DFT results

compound & symmetry & functional & result \\
\hline
NaAgO$_2$ & #12 & vdW-DF-C09 & theoretical direct gap E$_g$,dir 0.862 eV \\
Sr2MnAlO6 & P4/mmm & revPBE & magnetic moment per atom 0.2 μB/atom \\